Task: estimate the r²SCAN result for PtGe2O6 [P4_2/mnm, no. 136].
Answer: volume 9.8 Å³ per atom

Q: What does r2SCAN+rVV10 give for LiScSe2 [R-3m]?
A: The energy of formation is -1.84 eV per atom.